{"formula": "In2PSb", "sg": "P1", "case": "Bi substituting for Sb (site 2 of 2), 1 in 9", "xc": "optB88-vdW", "calculated energy gap between occupied and unoccupied states [eV]": 0.149}
{"formula": "(110) Cr2Hf3N5 surface", "sg": "I4/mmm", "case": "8.8 Å thick layer", "xc": "HSE06", "maximum atom-resolved spin moment [μ_B]": 3.279}
{"formula": "Au5Ge3Sr4", "sg": "Cm", "case": "neutral gold vacancy (VAu) (site 1 of 5), supercell size: 36 atoms", "xc": "LDA", "remark": "doubtful: the average over energy may be far from the value at the Fermi level itself, and can even change the other way", "density of states within about 0.4 eV of the Fermi energy [states/eV per atom]": 0.334}
{"formula": "Nb2MoSe6", "sg": "C2/m", "xc": "r2SCAN", "remark": "doubtful: it includes the strain energy of another functional's geometry", "E_f [eV atom⁻¹]": -0.8}
{"formula": "ZnCr2Se4", "sg": "Fd-3m", "xc": "HSE06", "calculated E_gap [eV]": 1.1, "experiment": "optical gap 1.28 eV (spinel, optical measurement)"}
{"formula": "AgO2Rb", "sg": "Cmcm", "xc": "optPBE-vdW", "E_f [eV atom⁻¹]": -0.9}
{"formula": "TiTaNb2C3", "sg": "R3m", "case": "neutral Ta-on-Ti antisite, 28-atom cell", "xc": "PBEsol", "density of states within about 0.4 eV of the Fermi energy [states/eV per atom]": 0.464}
{"formula": "Ag3Cu2", "sg": "P-3m1", "xc": "PBEsol", "remark": "doubtful", "V/N [Å3/atom]": 16}
{"formula": "Br2CY2", "sg": "R-3m", "case": "two-dimensional (2D) nanosheet, 2 ML", "xc": "optB88-vdW", "calculated E_gap [eV]": 0.9}
{"formula": "gallium(III) selenide (Ga2Se3)", "sg": "I4_1md", "case": "chlorine on the selenium site (ClSe) (3-fold site), 1 in every 24 substituted", "xc": "r2SCAN", "remark": "doubtful", "energy of substitution [eV]": 1.1}
{"formula": "CdCsN3O6", "sg": "R3", "case": "sulfur on the nitrogen site (SN), x_S = 16.7%", "xc": "mBJ", "total spin magnetic moment of the cell [μ_B]": 1, "maximum atom-resolved spin moment [μ_B]": 0.399}
{"formula": "HfSe8Zr3", "sg": "P1", "xc": "r2SCAN", "mean bond length at the Hf site for 7-fold coordination [Å]": 2.739}
{"formula": "Pt8S7Se", "sg": "P1", "xc": "HSE06", "E_f [eV atom⁻¹]": -0.6}
{"formula": "(100) CaHf2Ir2 surface", "sg": "I4/mmm", "case": "4.4 Å thick layer", "xc": "r²SCAN+SOC", "remark": "doubtful", "density of states within about 0.2 eV of the Fermi energy [states/eV per atom]": 0.833}
{"formula": "CGe11", "sg": "C2", "xc": "PBEsol", "bulk modulus [GPa]": 64}
{"formula": "Ba6NPd", "sg": "R-3", "xc": "r2SCAN", "length of lattice vector a [Å]": 7.557, "c-axis lattice parameter [Å]": 21.62}
{"formula": "Ba7O16PbSi4", "sg": "Pm", "xc": "HSE06", "calculated E_gap [eV]": 5.8}
{"formula": "LuS6ScY2", "sg": "C2/m", "xc": "optPBE-vdW", "mixing enthalpy with respect to Cmcm YLuS3 and Cmcm YScS3 [meV per atom]": -0.211}
{"formula": "(11-20) AgIr2Mg6 surface", "sg": "P-3m1", "case": "6.8 Å thick layer", "xc": "HISS", "calculated E_gap [eV]": 0.0}
{"formula": "(11-20) AuGeHf4N2 surface", "sg": "P-6m2", "case": "8.0 Å thick layer", "xc": "HSEsol", "density of states within about 0.2 eV of the Fermi energy [states/eV per atom]": 0.380}
{"formula": "Pb2SeTe", "sg": "R3m", "case": "phosphorus on the selenium site (PSe), 1 in every 7 substituted", "xc": "SCAN", "remark": "doubtful: it includes the strain energy of another functional's geometry", "energy of substitution [eV]": 2.0}
{"formula": "(110) Rh3W2Zn surface", "sg": "P4/mmm", "case": "7.8 Å thick layer", "xc": "r2SCAN", "density of states within about 0.2 eV of the Fermi energy [states/eV per atom]": 0.801}
{"formula": "(101) Cl4KTl surface", "sg": "I4_1/a", "case": "12.6 Å thick layer", "xc": "TPSS", "electron affinity [eV]": 4.3}
{"formula": "(010) Al3PtTi2 surface", "sg": "Cmmm", "case": "12.0 Å thick layer", "xc": "LDA", "density of states within about 0.2 eV of the Fermi energy [states/eV per atom]": 0.870}
{"formula": "Br5Cs2Li3", "sg": "C2/m", "xc": "LDA", "calculated largest gap near EF [eV]": 4.051, "calculated energy gap between occupied and unoccupied states [eV]": 4.051}
{"formula": "C3Si4Sn", "sg": "R3m", "xc": "MVS", "density of states within about 0.4 eV of the Fermi energy [states/eV per atom]": 0.097}
{"formula": "CoI2O6", "sg": "P21", "case": "(001) surface, 9.3 Å film", "xc": "PBEsol+DMFT", "long-time d-shell moment in the paramagnet (maximum over sites) [μ_B]": 2.887, "largest instantaneous d-shell magnetic moment [μ_B]": 2.910}
{"formula": "Mo2Ru4CuAl", "sg": "R-3m", "xc": "BEEF-vdW", "remark": "doubtful: it includes the strain energy of another functional's geometry", "E_f [eV atom⁻¹]": -0.1}
{"formula": "(100) CsNaPo surface", "sg": "P4/nmm", "case": "13.4 Å thick layer", "xc": "rSCAN", "γ_surf [J m-2]": 0.3}
{"formula": "Li2PdTeO6", "sg": "R3", "xc": "r2SCAN", "calculated largest gap near EF [eV]": 2.338, "calculated energy gap between occupied and unoccupied states [eV]": 2.338}
{"formula": "U2SbN2", "sg": "I4/mmm", "case": "(101) surface, 7.3 Å film", "xc": "LDA", "net magnetization [Bohr magnetons per atom]": 0.6}
{"formula": "BaTa2O6", "sg": "P-31m", "xc": "PET-MAD-S 1.6+D3(BJ) (machine-learned potential)", "V/N [Å3/atom]": 15}